Simulation summary

GGA-PBEsol predicts that MnFe<sub>2</sub>B<sub>4</sub> (Immm, orthorhombic) has a volume of 7.6 Å³/atom.

SevenNet-l3i5 (machine-learned potential) gives Na<sub>3</sub>Tl<sub>3</sub>Ga<sub>2</sub>N<sub>6</sub> (P-6, hexagonal) a volume of 16.2 Å³/atom.

r²SCAN gives ordered Cd<sub>0.6</sub>Hg<sub>0.4</sub>S<sub>0.6</sub>Te<sub>0.4</sub> (I-4m2, tetragonal) a volume of 29.3 Å³/atom.

vdW-DF3-opt2 predicts that ordered MoS<sub>1.5</sub>Se<sub>0.5</sub> (R3m, rhombohedral) has a volume of 18.3 Å³/atom.

r²SCAN gives Si3GeC6 (Cm) (+1.2% uniaxial strain along [100]) a volume of 10.0 Å³/atom.

r²SCAN gives Bi<sub>2</sub>SeO<sub>6</sub> (Ccce, orthorhombic) a volume of 13.9 Å³/atom.

rVV10 gives C<sub>2</sub>F<sub>3</sub>N (Cmc2<sub>1</sub>, orthorhombic) (pressure: 3 GPa) a volume of 11.9 Å³/atom.

Stillinger-Weber (force field) predicts that ordered CdS<sub>0.2</sub>Se<sub>0.2</sub>Te<sub>0.6</sub> (R3m, rhombohedral) (+3% equibiaxial strain in (0001)) has a volume of 31.9 Å³/atom.